Q: What does LDA give for AlN:Sc (33.3 cat%), layered hexagonal structure with the layers fixed flat (epitaxially strained to the (0001) plane of the wurtzite phase at +1% biaxial strain, single Al$_{32}$Sc$_{16}$N$_{48}$ SQS) (remark: not checked against measurements)?
A: The lattice parameter a is 3.278 Å and the unit-cell dimension along the c axis is 4.366 Å.

Q: What does rev-vdW-DF2 give for Ru(C2H5)Cp(CO)2 adsorbed on Ru(0001) precovered with 7.5 NH per nm² (1.59 nm² cell)?
A: The q$_{Bader}$(ads) is -0.93 e, the work function change upon adsorption, ΔΦ is 0.02 eV and the largest harmonic frequency of the adsorbed species is 3189 cm⁻¹.

Q: What does CCSD(T)//ωB97X-D3(BJ) give for the gas-phase dissociation GaMeCl2 → GaCl2 + CH3 (remark: not checked against measurements)?
A: The dissociation energy at 0 K is 3.26 eV.

Q: What does HSE06 (relaxed in HSE06) give for interstitial O in amorphous In-Ga-Zn-O with an In:Ga:Zn atomic ratio of 5:1:6 (at a site where it rests at charge 0 as a peroxide ion, with O bonded to Zn at 2.15 Å, In at 2.26 Å, Zn at 2.45 Å, and O bonded to Zn at 2.01 Å, In at 2.23 Å, Ga at 2.32 Å, Fermi level at the conduction band minimum, against ½O2) (remark: a learned potential made the glass; not checked against measurements, and a related check on crystals missed; one site in one model; includes a lasting rearrangement of the glass)?
A: The formation energy of the defect in the -1 charge state is 0.90 eV.

Task: estimate the harmonic transition-state theory on r²SCAN+rVV10//rev-vdW-DF2 result for the elementary step CH$_{3}$CHC(O)CCHCHC* + * → CH$_{3}$CC(O)CCHCHC* + H* on Ir(111) (remark: the same calculation in rev-vdW-DF2 missed its lab check on barriers).
Answer: 200 °C forward rate constant, log10(k/s⁻¹) 8.9, 300 °C forward rate constant, log10(k/s⁻¹) 9.7, 400 °C forward rate constant, log10(k/s⁻¹) 10.3 and base-10 logarithm of the per-site reverse rate constant in s⁻¹ at 300 °C and unit coverages 7.2

Q: What does PBEsol ΔSCF on r²SCAN+rVV10 geometries give for a surface Si atom (bonded to 4 Ni and Si, and to C of the adsorbate; level with the adsorbate-free surface's top heavy atom; one of 2 alike) beside reacted GaMe3 (split into CH3Ga (on Ni and Si) and 2 × CH3 (on Si)) on pristine (010) facet of Pnma NiSi (smallest lattice constant b) (θ = 0.89 nm⁻²) (remark: its lab check passed, but had no case like this; the thin slab distorts; the surface is metastable, as it has a lower form; other products may be lower)?
A: The Si 2p3/2 core-level binding energy relative to E$_{F}$ (calibrated against one experimental peak) is 99.48 eV and the XPS chemical shift of Si 2p3/2 from the substrate component is -0.28 eV.

Q: What does r²SCAN give for a neutral Ta vacancy in TaB2 (P6/mmm) (remark: not checked against measurements; the ideal crystal is unstable in this method)?
A: The formation energy referenced to bulk Ta is 0.17 eV.

Q: What does r²SCAN ΔSCF on HSE06 geometries give for a Ga atom (bonded to 4 As at 2.46 Å; 0.7 Å into the Al0.25Ga0.75As from the interface) in a stack of fully strained Al$_{0.25}$Ga$_{0.75}$As on (001) GaAs (remark: atoms' shifts narrowly missed their lab check; one small model of the interface; the alloy is an ordered stand-in; includes this model's interface dipole)?
A: The ΔBE(Ga 2p) vs. the GaAs interior mean is 0.03 eV.

Q: What does r²SCAN on r²SCAN+rVV10 geometries give for the reaction Si-H + HF → Si-F + H2 of one molecule with one Si-H bond in SiN:H (amorphous, H content 20 at.%, model Si$_{44}$N$_{62}$H$_{26}$) (one representative bond, length 1.49 Å, reacting Si center with 1 H and 3 N neighbors, departing H with 1 Si) (remark: barely checked against measurements; the glass is a bond-switching model; probably about 0.2 eV too low, to judge by coupled cluster on molecules)?
A: The E(TS) − E(free molecule) − E(empty glass) is 1.52 eV and the barrier height from the molecule's lowest-energy configuration adjacent to the bond is 1.91 eV.

Task: estimate the B2GP-PLYP-D3(BJ)//ωB97X-D3(BJ) result for the electron-induced dipolar dissociation of gaseous CHFI into H⁻ and CFI⁺ (remark: not checked against measurements).
Answer: minimum energy thermochemically required for the reaction at 0 K 12.06 eV

Task: estimate the transition-state theory with Eckart tunneling on PW6B95-D3(BJ)//ωB97X-D3(BJ) result for the gas-phase reaction SiCl3(CH2CH2CH3) + Si(OOH)(OSiH3)3 → Si(OSiH3)3(OOSiCl2(CH2CH2CH3)) + HCl (second reactant: a molecular model of a hydroperoxide; surface modeled: silica) (remark: not checked against measurements).
Answer: log₁₀[k$_{∞}$(100 °C)/(cm³ molec⁻¹ s⁻¹)] -28.9, log₁₀[k$_{∞}$(200 °C)/(cm³ molec⁻¹ s⁻¹)] -26.5, log₁₀[k$_{∞}$(300 °C)/(cm³ molec⁻¹ s⁻¹)] -25.0 and log₁₀[k$_{∞}$(400 °C)/(cm³ molec⁻¹ s⁻¹)] -23.9

Q: What does r²SCAN give for a Ge dangling bond (backed by two Si and one Ge) with added H near the interface of SiO2 on relaxed Si0.5Ge0.5(001) (Si$_{0.5}$Ge$_{0.5}$ side of interface 1, d = 0.9 Å) (remark: one site in one model; a lower structure may be missing; the same calculation in HSE06 missed its lab check)?
A: The final-minus-initial energy of the passivation reaction, exchanging atoms with molecular H$_{2}$, at E$_{F}$ = E$_{v}$ + E$_{g}$/2 of Si$_{0.5}$Ge$_{0.5}$ is -0.76 eV.

Q: What does HISS + transition-state theory with a kT/h prefactor give for regular network O atom close to the interface of amorphous Al$_{2}$O$_{3}$ on amorphous InGaZnO$_{4}$ (5.1 Å into the amorphous Al2O3 from interface 2, total charge +1, reaction: O-H → H on another O, sought towards the channel's middle) (remark: one path at one site in one model; not checked against measurements)?
A: The common logarithm of the zero-point-corrected back-reaction rate in s⁻¹ at 125 °C is -1.2 and the common logarithm of the zero-point-corrected back-reaction rate in s⁻¹ at 400 °C is 4.8.

Task: estimate the r²SCAN result for an O atom (bonded to 2 In and 1 Ga; 3.59 Å from the defect) at interstitial H (charge -1; as a hydroxyl; nearest metals Ga at 2.4 Å, Ga at 2.7 Å, In at 2.7 Å, Ga at 2.8 Å and Ga at 3.1 Å) in amorphous In-Ga-Zn oxide (In:Ga:Zn = 2:1:1) (remark: such values missed their lab check; a learned potential made the glass; the structure isn't a minimum in HSE06; it may ionize in a larger cell; metals trap two of the electrons, and in HSE06 such forms are almost never as stable as charge +1; the sign means little, as η is near 1).
Answer: C_Q (e²qQ/h) of ¹⁷O 3.21 MHz and EFG tensor asymmetry 0.93

Q: What does LDA give for polar orthorhombic (Pca21) HfO2 with Ce on 12.5% of the cation sites, with the dopants filling adjacent cation planes in turn, normal to the polar phase's c axis (stress-free, Hf28Ce4O64 cell, uniform polarization reversal with the polar and spacer layers swapping roles) (remark: not checked against measurements; another path to the same state is lower)?
A: The energy barrier to polarisation reversal, ΔE$_{b}$ is 115.1 meV per formula unit.

Task: estimate the HSE06 on r²SCAN geometries result for Mg interstitial at a threading edge dislocation in GaN (#186) (Burgers vector 1/3⟨11-20⟩, line along [0001], glide plane (1-100), core structure: 8 ring, one defect per 10.4 Å of line) (remark: the same calculation in r2SCAN missed its lab check in Si; the clean core has a lower form, which was corrected for; the core shifts or is rebuilt, so it depends on the defects' spacing).
Answer: segregation energy to the dislocation with E$_{F}$ at VBM + 0.65 eV, sign chosen so that positive means attraction 3.83 eV and segregation energy to the dislocation with E$_{F}$ at VBM + 2.84 eV, sign chosen so that positive means attraction 7.40 eV

Task: estimate the optB88-vdW//r²SCAN+rVV10 result for the reaction O-H* + HfCp2Cl2 → O-Hf(C5H5)Cl2* + CpH (HfCp2Cl2 = dichlorobis(cyclopentadienyl)hafnium) on amorphous HfO$_{2}$ surface bearing 6.7 OH groups per nm² (1.19 nm² periodic slab model) (remark: r2SCAN+rVV10 missed its lab check on barriers; one patch of a glass that a learned potential made).
Answer: barrier height measured from the adsorbed state 0.77 eV and transition-state level, with the zero of energy at the separated reactants -0.73 eV

Q: What does r²SCAN+rVV10//rev-vdW-DF2 give for CH$_{2}$C(O)O* on Mo(321) (remark: the same calculation in rev-vdW-DF2 missed its lab check)?
A: The formation energy relative to CH$_{4}$(g), H$_{2}$O(g) and H$_{2}$(g) is 0.35 eV.

Task: estimate the B2GP-PLYP-D3(BJ)//ωB97X-D3(BJ) result for the gas-phase dissociative ionization e⁻ + ZrF4(SMe2) → ZrF3(SMe2) + F⁺ + 2 e⁻ (remark: not checked against measurements).
Answer: minimum energy thermochemically required for the reaction at 0 K 24.11 eV

Q: What does r²SCAN give for boron-doped wurtzite AlN (4.17% of cation sites) ((0001) film, equibiaxial strain -3%, one SQS realization, cell contents Al$_{46}$B$_{2}$N$_{48}$) (remark: not checked against measurements)?
A: The longitudinal bulk acoustic wave velocity along the c axis, open circuit is 11.90 km s⁻¹.

Task: estimate the ωB97M-V/SMD//B3LYP-D4 with 12 explicit outer waters plus a DLPNO-CCSD(T) correction found without them result for [As(OH)$_{3}$](aq) + C$_{2}$H$_{4}$O$_{2}$(aq) = [As(C$_{2}$H$_{3}$O$_{2}$)(OH)$_{2}$](aq) + H$_{2}$O (ligand, in any protonation state: acetate) (remark: not checked against measurements, and ωB97M-V/SMD's mean absolute error on binding constants is 1.8 log units; a structure keeps a stray imaginary mode).
Answer: log K value for the reaction at 25 °C -0.5

Q: What does DD-r²SCAN give for interstitial C in α-Al$_{2}$O$_{3}$ (#167) (total magnetic moment 0 μB for q = 0 and 1 μB for q = -1) (remark: a lower electronic state was found; such barriers missed their lab check, and real ones can be far lower)?
A: The electron capture barrier E$_{b}$ (classical, CCD, initial charge state q = 0) is 1.14 eV, the Marcus barrier for conduction-band electron capture by the 0 charge state is 0.82 eV and the activation barrier for capture of a hole at charge -1, Marcus model is 2.28 eV.

Task: estimate the HSE result for free-standing 1T-SnSe$_{2}$ monolayer with Ge at the Sn site (remark: a lower bound, as the guest's own compounds aren't counted; not checked against measurements).
Answer: formation energy of the neutral defect under Sn-rich conditions, with μ_Ge referenced to diamond-structure Ge 0.90 eV and formation energy of the neutral defect under Se-rich conditions, with μ_Ge referenced to diamond-structure Ge -0.32 eV

Task: estimate the r²SCAN with semicore states result for an O atom (bonded to 3 In and 1 Ga at 1.91 to 2.33 Å) in amorphous In-Ga oxide (In:Ga = 3:1) (defect-free, quenched sample 2) (remark: such values missed their lab check; a learned potential made the glass; the sign means little, as η is near 1).
Answer: C_Q (e²qQ/h) of ¹⁷O 1.81 MHz

Q: What does PBEsol ΔSCF on r²SCAN+rVV10 geometries give for a surface Zn atom (bonded to 3 O, and to Cl of the adsorbate; level with the adsorbate-free surface's top heavy atom; one of 2 alike) beside the adsorbed product of the step MoO2Cl2 → MoO2Cl* + Cl* on bare wurtzite ZnO(10-10) surface (θ = 0.75 nm⁻²) (remark: its lab check passed, but had no case like this; its calibration, in a metal, may not carry over; the product may have lower forms)?
A: The Zn 2p3/2 core-level binding energy (CLBE, from the surface's pre-adsorption vacuum level, aligned to one measured peak) is 1026.84 eV.

Q: What does r²SCAN+rVV10//rev-vdW-DF2 give for the reaction Al(dmap)I* → AlI* + dmap* on Al/Ni-terminated NiAl(110) (dmap: 1-dimethylamino-2-propoxide) (remark: the same calculation in rev-vdW-DF2 missed its lab check)?
A: The forward activation barrier from the adsorbed reactant is 1.77 eV.

Q: What does r²SCAN-D4/SMD//B3LYP-D4 give for the aqueous cleavage of the Si-N bond of Si(NHSiH3)3-NH2 (a cluster model of silicon nitride) by HO2⁻ (keeping its O-O bond) (plus 3 explicit H2O, etchant conc. 1 M, proceeding associatively) (remark: this method missed its lab check)?
A: The relative Gibbs energy of intermediate 3 (adduct, 25 °C, separated reactants = 0) is 20.9 kJ/mol, the relative Gibbs energy of TS4 (Si-N bond breaking, 25 °C, separated reactants set to zero) is 28.5 kJ/mol and the relative Gibbs energy of the post-reaction complex (25 °C, separated reactants as zero) is -29.9 kJ/mol.

Q: What does transition-state theory on r²SCAN+rVV10 give for the reaction MoCl5 → MoCl4* + Cl* at a full inhibitor layer of acetylacetone (enol) (bound by Hacac → C5H7O2* + H*; 2.6 per nm²), less one molecule per cell, on bare (001) face of TiSi$_{2}$ in the C54 structure (Strukturbericht notation) (10 Pa gas pressure, 1.57 nm² cell) (remark: not checked against measurements; from a constrained structure, not a true saddle; the inhibitors move aside, over an unknown barrier; the slab has a lower form; with estimated vibrations)?
A: The Arrhenius activation energy E$_{a}$ with the adsorbed state as initial state, T = 400 °C is 0.44 eV, the log10 of the pre-exponential factor for the reaction from the adsorbed state in s⁻¹ at 400 °C is 13.2, the log k (base 10, k in s⁻¹) for the surface reaction from the adsorbed state at 400 °C is 9.9 and the log10 of the site-normalised forward rate (s⁻¹) at 400 °C, reverse step neglected is 4.1.

Task: estimate the ωB97M-V//ωB97X-D3(BJ) result for gaseous TaCl4(acac) (name: (acetylacetonato)tetrachlorotantalum).
Answer: C 2p character of the orbital vacated on vertical ionization 56 %, O 2p character of the orbital vacated on vertical ionization 31 %, Cl 3p character of the orbital vacated on vertical ionization 8 % and rms radius of the hole orbital for vertical ionization 1.9 Å

Task: estimate the HSE06 on r²SCAN geometries result for an O atom (bonded to 1 In, 1 Ga and 1 Zn; 2.23 Å from the defect) at interstitial H (charge +1; as a hydroxyl; nearest metals Zn at 2.4 Å, Ga at 2.5 Å, In at 2.8 Å, In at 2.9 Å and Zn at 2.9 Å) in non-crystalline InGaZnO$_{4}$ (remark: such values missed their lab check; a learned potential made the glass; includes a lasting rearrangement of the glass).
Answer: C_Q (e²qQ/h) of ¹⁷O 5.42 MHz

Task: estimate the r²SCAN-D4//ωB97X-D3(BJ) result for the gas-phase protolysis Ru(C2H5)Cp(CO)2 + N2H4 → Ru(NH2NH)(C2H5)(CO)2 + CpH (remark: the same calculation in ωB97M-V missed its lab check on transition metals' reaction enthalpies).
Answer: ΔH of reaction at 298 K 115.6 kJ/mol

Task: estimate the r²SCAN result for an O atom (bonded to 2 Ga and 1 Zn at 1.83 to 2.06 Å) in amorphous In-Ga-Zn oxide (In:Ga:Zn = 2:3:1) (defect-free, quenched sample 1) (remark: such values missed their lab check; a learned potential made the glass).
Answer: C_Q (e²qQ/h) of ¹⁷O 5.54 MHz and EFG tensor asymmetry 0.53